At the harmonic transition-state theory on RPBE//rev-vdW-DF2 level, CNH2(a) → NH2(a) + C(a), NiSi2(111), Si termination shows a log₁₀ of the forward rate constant k_f (s⁻¹) at 200 °C of 2.5, a log₁₀ of the forward rate constant k_f (s⁻¹) at 300 °C of 4.3, a log₁₀ of the forward rate constant k_f (s⁻¹) at 400 °C of 5.6 and a base-10 logarithm of the per-site reverse rate constant in s⁻¹ at 300 °C and unit coverages of 2.1.

According to HSE06 on r2SCAN geometries, a Zn atom (bonded to 3 O and 1 H; to 3 O without the defect; 1.71 Å from the defect) at an O vacancy holding two H (charge 0; as two H on metals; the missing O was bonded to 1 Ga and 2 Zn; nearest metals Zn at 1.7 Å, Ga at 2.2 Å, Zn at 2.6 Å, Zn at 3.3 Å and Ga at 3.7 Å) in low-density amorphous structure of InGaZnO4 at 5.53 grams per cubic centimetre (remark: such values missed their lab check; a learned potential made the glass; includes a lasting rearrangement of the glass) has a nuclear quadrupole coupling constant C_Q of ⁶⁷Zn of -10.6 MHz.

According to transition-state theory on HSE06-D3(BJ)//r2SCAN+rVV10, the reaction O-H* + Hf(NMe2)4 → O-Hf(NMe2)3* + HNMe2 (Hf(NMe2)4 = tetrakis(dimethylamido)hafnium) at a full inhibitor layer of tris(dimethylamino)(methyl)silane (bound by SiMe(NMe2)3 + H* → SiC5H15N2* + C2H7N; 1.4 per nm²), less one molecule per cell, on non-crystalline SiO2 with 4.1 surface OH groups per square nanometer (in-plane cell area 1.45 nm², pressure of the gas 10 Pa) (remark: not checked against measurements; an upper limit; one patch of a glass that a learned potential made; other bonds change too; the slab has a lower form; with estimated vibrations) has an Arrhenius desorption energy E_des of the gaseous product, T = 250 °C of 0.55 eV and a log10(k_des/s⁻¹) of the gaseous product at 250 °C of 11.5.

According to r2SCAN+rVV10, a Cl atom (bonded to Mo, and to Ir of the surface; Cl-Mo 2.41 Å, Cl-surface Ir 2.39 Å; one of 2 alike) of intact adsorbed MoCl5 on Ir(111) (clean surface) (surface coverage 0.98 nm⁻²) (remark: may be in another magnetic state) has a height h above the top non-H atom of the adsorbate-free slab of 2.5 Å.

According to transition-state theory on HSE06-D3(BJ)//r2SCAN+rVV10, the reaction [C5H7O2]* + Ru(cymene)(chd) → [C5H7O2]Ru(cymene)* + chd (Ru(cymene)(chd) = (1,3-cyclohexadiene)(p-cymene)ruthenium) at a full inhibitor layer of acetylacetone (enol) (bound by Hacac + NH2* → C5H7O2* + NH3; 3.4 per nm²), less one molecule per cell, on amorphous Si3N4 with 4.3×10¹⁴ cm⁻² NH2 and 4.3×10¹⁴ cm⁻² NH (in-plane cell area 1.16 nm², pressure of the gas 10 Pa) (remark: not checked against measurements; a spectator ligand has slipped on or left its metal; crowded by its periodic images; from a constrained structure, not a true saddle; its edge-sharing tetrahedra may be unusually reactive; one patch of a glass that a learned potential made; the products lie above the transition state; the slab has a lower form; with estimated vibrations) has a base-10 logarithm of the per-site net rate in s⁻¹ at 150 °C, assuming no competing reactions of -26.9, a base-10 logarithm of the per-site net rate in s⁻¹ at 250 °C, assuming no competing reactions of -21.9 and a base-10 logarithm of the per-site net rate in s⁻¹ at 350 °C, assuming no competing reactions of -18.5.

According to r2SCAN+rVV10, the monoclinic ZrO2 (P21/c) (010) surface (with water at a chemical potential of -1.0 eV from a free molecule's energy at 0 K, lowest termination found) (remark: this method missed its lab check) has a surface energy of 1.05 J/m².

At the r2SCAN level, an O atom (bonded to 3 In; 3.81 Å from the defect) at interstitial H (charge +1; as a hydroxyl; nearest metals In at 2.5 Å, In at 2.6 Å, In at 2.7 Å, In at 2.9 Å and In at 3.0 Å) in amorphous indium-zinc oxide (5:1 In:Zn) (remark: not checked against measurements; a learned potential made the glass; without the cell's charged background, about 0.2 eV higher per unit of positive charge; with the core hole its sign may differ) shows an O 1s binding energy shift without final-state effects, relative to the O average in the defect-free film of 0.05 eV and an initial-state chemical shift of the O 1s XPS binding energy from the same atom's defect-free value of 0.16 eV.

At the DD-PBE0 on HSE06 geometries level, substitutional zirconium on the aluminum site (ZrAl) in corundum (Al2O3) (charge -1, spin 1, about C3 symmetry, nucleus: Zr with 6 O at 2.12 to 2.23 Å, part of the defect and with the most spin) (remark: not checked against measurements) shows a C_Q(⁹¹Zr) of -64.0 MHz.

At the r2SCAN level, Pd_Rh at the ISF on the (111) plane in cubic Rh (Fm-3m) (remark: this method missed its lab check) shows a change in fault energy per 1% of sites, estimated for a dilute random solid solution of -1.1 mJ/m².

At the CCSD(T)//ωB97X-D3(BJ) level, the gas-phase dissociative ionization e⁻ + SiF3(OiPr) → SiF3⁺ + OiPr + 2 e⁻ (remark: not checked against measurements) shows a thermodynamic threshold (T = 0 K) of 14.66 eV.

At the r2SCAN level, B-doped rocksalt Ga0.75Sc0.25N with 2.08% of the cation sites substituted (zero pressure, one Ga35Sc12BN48 SQS) (remark: the same calculation in r2SCAN+rVV10 missed its lab check) shows a total energy difference with respect to the wurtzite phase of 516.1 meV per formula unit.

According to ωB97M-V/SMD//B3LYP-D4, the first intermediate in the aqueous cleavage of the Si-O bond of Si(OH)2-O in the ring Si(OH)2O(Si(OH)2O)2 (a cluster model of strained SiO2) by acid hydrolysis with H3O⁺ (3 further explicit waters, etchant at 1 mol/L, associative path; at this point: adduct) has a Wiberg bond index (WBI) for the Si-O bond to the departing group of 0.67, an intrinsic atomic orbital (IAO) charge on the Si center of 1.90 e and an IAO partial charge of the leaving oxygen atom of -1.02 e.